{"formula": "O vacancy near the SiO2/strained-Si0.75Ge0.25(001) interface, strain set by Si", "case": "0.9 Å into the Si0.75Ge0.25 from interface 1, total charge 0, reaction: Si-Si + H2 → Si-H + H-Si", "xc": "r²SCAN + harmonic transition-state theory", "remark": "one path at one site in one model; only H's modes are counted; no tunnelling; not checked against measurements", "KIE (kH/kD) of the reverse reaction at 125 °C": 2.1, "KIE (kH/kD) of the reverse reaction at 400 °C": 1.7}